DFT results

We ran dielectric-dependent range-separated hybrid r2SCAN on the in-layer Ni interstitial defect in free-standing ML 2H-WSe2 and found that its q at E_F = E_VBM + E_g/2 is 0.00 e, its highest stable charge state is 0.00 e and its stable charge state, min. is -1 e.